Calculated properties

## triclinic ZrTi4VN6 [P1], neutral N vacancy (next to 3 Ti, 2 V and 1 Zr), supercell size: 36 atoms
HSE06 results
density of states within about 0.4 eV of the Fermi level: 0.319 states/eV per atom

## cubic ScRuNiZn [F-43m], Nb substituting for Sc, 1 out of 8
HSE06 results
substitution energy: -0.19 eV

## hexagonal BaCdOPo [P6_3mc]
PBEsol results
elastic constant C13: 23.48 GPa
elastic constant C33: 50.08 GPa
elastic constant C44: 17.38 GPa
Poisson's ratio (Hill average): 0.310
longitudinal speed of sound in a polycrystal: 3.013 km/s
transverse speed of sound in a polycrystal: 1.581 km/s

## tetragonal Mn2Ga3 [P4/m], (100)-oriented surface, 9.0 Å slab
r2SCAN results
surface energy: 1.15 J/m2

## monoclinic Ti2Fe3Pt4 [C2/m]
MACE-MPA-0 (machine-learned potential) results
bulk modulus: 190 GPa

## monoclinic Sr2AlBiO6 [P2_1/c], neutral Bi vacancy, supercell size: 40 atoms
HSE06 results
mean outward shift of the defect site's first shell of neighbours: 0.177 Å
largest shift of a host atom: 0.355 Å

## tetragonal HfGaAl [P4/nmm], (100)-oriented surface, 5.8 Å slab
r²SCAN+SOC results
work function: 4.14 eV

## trigonal WAlO4 [P-3m1]
PBEsol results
formation energy: -2.08 eV/atom

## monoclinic Sc6ZnSe5 [C2/m], neutral Sc vacancy (site 2 of 2), 36-atom supercell, referenced to the pure elements
r²SCAN+SOC results
remark: doubtful: it includes the strain energy of another functional's geometry
formation energy: 1.72 eV

## cubic hafnium disulfide [Fd-3m], (001)-oriented surface, 7.7 Å slab
HLE17 results
electron affinity: 6.07 eV

## monoclinic NaLiPdZnO4 [P2/m]
PBEsol results
mean distance from Na to its 6 nearest neighbours: 2.271 Å
mean distance from Li to its 6 nearest neighbours: 2.325 Å

## monoclinic NbMo2SSe5 [Cm], atomically thin sheet, 1L
r²SCAN+rVV10 results
remark: doubtful: it includes the strain energy of another functional's geometry
formation energy: -0.81 eV/atom